InN [P63mc], 30° Shockley partial dislocation on the basal plane, Burgers vector 1/3⟨1-100⟩, line along ⟨11-20⟩, glide plane (0001), core structure: glide set, unreconstructed, dipole array with cores 17 Å apart
functional: r²SCAN
remark: not checked against measurements
(ΔV/V_bulk)_min of the atomic Voronoi cells at the N core: -3.8 %
max[(V_Voronoi − V_bulk)/V_bulk] over atoms at the N core: 15.7 %